Calculated properties

| Crystal | Space group | Case | Method | Result |
|---|---|---|---|---|
| AgO3V | P1 | mercury at the silver position (site 2 of 4), site fraction 1/8 | r2SCAN+D3(BJ)-ATM | computed largest spacing between adjacent energy levels near the Fermi level 0.769 eV; computed E_LUMO − E_HOMO 0.248 eV |
| Cd2Hg2Te5Zn | I-4m2 | (100) facet, 4.5 Å slab | BEEF-vdW | ionization energy 5.33 eV |
| C2Y | C2/m | neutral vacant carbon site (next to 1 C), Y-rich limit, 24-atom supercell | SevenNet-0 (machine-learned potential) | defect formation enthalpy ΔHf -0.23 eV |
| InSbSn | P3m1 | (11-20) facet, 6.4 Å slab | PBEsol | E_vac − EF 3.97 eV |
| BiCsSTe | R3m | - | PBEsol | lowest ω_opt(Γ) (< 0 if imaginary) 43.79 1/cm |
| FO3PSr | P21/c | (001) facet, 3.4 Å slab | r2SCAN+D3(BJ)-ATM | computed smallest direct gap 5.561 eV |
| MoNTa | P4/nmm | lanthanum at the tantalum position, La doping level: 12.5% | PBEsol | electronic DOS in a window of about ±0.4 eV centered on the Fermi energy 0.297 states/eV per atom |
| Fe2Mg | Fd-3m | - | PBEsol | a 6.758 Å |